[r²SCAN+rVV10//rev-vdW-DF2] dissociation of adsorbed N2H4 into NH2NH* and H* on Ir(211) bearing 1.6 hexafluoroacetylacetonate per nm², 1.82 nm² cell, hfac: hexafluoroacetylacetonate (remark: the same calculation in rev-vdW-DF2 missed its lab check on clean surfaces' barriers): activation barrier from the adsorbed reactant = 1.08 eV, reverse activation barrier from the separately adsorbed products = 1.05 eV
[HSE06 hybrid DFT] 4H-carborundum (space group P63mc), magnesium-silicon pair (Mg_Si–Si_C), 4H polytype, charge -1, spin 1/2, on the quasi-cubic site of C and the quasi-cubic site of Si, about C3v symmetry, nucleus: Mg with 4 C at 2.03 to 2.41 Å and 4 Si at 2.40 to 2.64 Å, part of the defect, 2.4 Å from the atom with the most spin (remark: the isotropic part lacks core polarization): isotropic ²⁵Mg hyperfine coupling a = 3.40 MHz, axial ²⁵Mg hyperfine coupling b (A∥ = a + 2b) = -2.67 MHz
[HSE06//r²SCAN+rVV10] TiO2(110) (rutile, initially clean) + 5.2 HBr(ads) per nm², lateral cell area of 1.15 nm² (remark: a rebuilt layer, which a real surface needn't reach; sensitive to the slab's thickness): shift of the vacuum level from the unmodified surface (against the potential deep in the slab) = 0.62 eV
[HSE06 on r²SCAN geometries] substitutionally In-doped w-CdSe (P6₃mc), In_Cd at 2.78% site fraction of the Cd sublattice, 4.9×10²⁰ cm⁻³, periodically arranged neutral impurities, cell dimensions from r2SCAN+rVV10 for the undoped crystal, no spin-orbit interaction (remark: not checked against measurements): Fermi level above the conduction band edge = 1.076 eV
[HSE06 on r²SCAN geometries] a-InGaZnO (In:Ga:Zn = 2:1:2), O atom (bonded to 2 In and 1 Zn at 2.01 to 2.10 Å), defect-free, melt-quenched sample 6 (remark: such values missed their lab check; a learned potential made the glass; the sign means little, as η is near 1): quadrupole coupling C_Q of ¹⁷O = -4.63 MHz
[r2SCAN meta-GGA] amorphous In-Ga-Zn oxide (In:Ga:Zn = 3:2:1), Ga atom (bonded to 5 O; 3.97 Å from the defect) at an O vacancy (charge 0; the missing O was bonded to 3 In and 1 Ga; nearest metals Ga at 1.6 Å, In at 2.0 Å, In at 2.6 Å, In at 2.6 Å and In at 3.6 Å) (remark: such values missed their lab check; a learned potential made the glass): quadrupole coupling C_Q of ⁷¹Ga = -13.8 MHz, field-gradient asymmetry η = 0.88
[r2SCAN meta-GGA] a-InGaZnO (In:Ga:Zn = 1:1:2), O atom (bonded to 1 In and 2 Zn; 3.63 Å from the defect) at an O vacancy (charge +2; the missing O was bonded to 2 In, 1 Ga and 1 Zn; nearest metals In at 2.3 Å, Zn at 2.5 Å, Ga at 2.8 Å, In at 2.8 Å and Ga at 3.0 Å) (remark: not checked against measurements; a learned potential made the glass; without the cell's charged background, about 0.2 eV higher per unit of positive charge; with the core hole its sign may differ): initial-state O 1s binding-energy shift (relative to its element's mean in the defect-free film) = -0.51 eV, initial-state O 1s binding-energy shift (relative to the same atom without the defect) = 0.03 eV
[optB88-vdW//rev-vdW-DF2] *(CH3)3CNH2 → *(CH3)3CNH + *H on N(CH3)2*-precovered Mo(110), 3.6 N(CH3)2* nm⁻², simulation cell of 1.12 nm² in the surface plane (remark: the same calculation in rev-vdW-DF2 missed its lab check on clean surfaces' barriers; the layer rearranges into a higher form than its reference, and a lower one may exist): activation barrier from the adsorbed reactant = 0.90 eV, energy of the transition state relative to the gas-phase reactant = 0.56 eV, energy of the transition state less that on the clean surface, both relative to the gas = 1.21 eV
[ωB97X-D3(BJ)] gas-phase formation of VO(NH2NH)Cl2 and HCl from VOCl3 and N2H4 by protonolysis: V-N distance (new bond in the first product) = 1.90 Å, V-N Mayer bond order (new bond in the first product) = 1.55, Hirshfeld charge on the V in the first product = 0.43 e, H-Cl distance (new bond in the second product) = 1.28 Å, H-Cl Mayer bond order (new bond in the second product) = 0.99
[rev-vdW-DF2] O diffusion into the W(110) surface, weakest-bound atom of a 10.5 atoms/nm² O adlayer (6 per supercell), from its preferred adsorption site to its preferred subsurface site in the top 2.15 Å, others still adsorbed (remark: not checked against measurements; rough, as the saddle is mainly a motion of other atoms; the saddle leads to a state with another adatom moved): zero-point correction to the barrier = 0 eV, rate prefactor (300 °C) = 5.2e+12 s⁻¹
[r²SCAN + one-dimensional multiphonon theory with HSE06 coupling] wurtzite beryllia (space group P63mc), beryllium vacancy (V_Be), total spin moment of 1 μB in the -1 charge state and 0 μB in the -2 charge state (remark: the carrier changes its orbital on the way; from an extrapolated curve; other routes probably dominate; such values missed their lab check badly, and real capture can be far faster): direct multiphonon capture cross-section at 300 K (hole capture at charge -2) = 3e-17 cm²
[PW6B95-D3(BJ)//ωB97X-D3(BJ)] protonolysis reaction HfF4 + CH3CH(CH3)OH → Hf(CH3CH(CH3)O)F3 + HF in the gas phase (remark: the same calculation in ωB97M-V missed its lab check on transition metals' reaction enthalpies): reaction enthalpy at 298 K = 24.1 kJ/mol
[TASK on r²SCAN geometries] anatase TiO2 (I41/amd) doped with Zr on 1.56% of the Ti sites (4.6×10²⁰ cm⁻³), periodically doped with neutral impurities, r2SCAN cell parameters from before doping, excluding SOC (remark: the same calculation in HSE06 missed its lab check): theoretical change in the band gap on doping (between the host-like band edges) = 0.018 eV
[LC-ωPBE-D3(BJ)/SMD//B3LYP-D4] breaking by HF in the presence of H3O⁺, in water, of the Si-Si bond of an edge SiH(OH)-Si on a ten-atom silicon cage capped with H (a (100)-face cluster model of silicon), with 3 extra water molecules treated explicitly, 1 mol L⁻¹ preassembled etchant, via an associative pathway (remark: this method missed its lab check): Gibbs energy barrier at 25 °C (largest rise from the reactants or any minimum reached first) = 120.5 kJ/mol, log10 of the Eyring rate per bond in s⁻¹ (25 °C, 1 mol/L of preassociated etchant) = -8.3
[HISS] oxygen interstitial near the heterointerface of an amorphous Al2O3 film on amorphous InGa3Zn2O8, interface 1, 4.4 Å into a-InGa3Zn2O8, charge +2: bonded to 1 In + 2 O, charge -2: bonded to 1 Ga + 1 In + 1 Zn (remark: one site in one model; the defect moves or rebonds away from this site; its depth differs with its charge; the same calculation in HSE06 missed its lab check): transition level above valence band of amorphous InGa3Zn2O8 (0/-2) = 2.22 eV
[r2SCAN meta-GGA] a-Ga-Zn-O (cation ratio Ga:Zn = 2:1), O atom (bonded to 3 Ga; 2.86 Å from the defect) at an O vacancy with one H 2.6 Å away (charge -1; as H on metal; the missing O was bonded to 3 Ga; the metals nearest to the vacant site are Ga at 1.4 Å, Ga at 1.6 Å, Ga at 2.2 Å, Ga at 3.4 Å and Zn at 3.4 Å) (remark: such values missed their lab check; a learned potential made the glass; metals trap two of the electrons): quadrupole coupling C_Q of ¹⁷O = 5.47 MHz, field-gradient asymmetry η = 0.84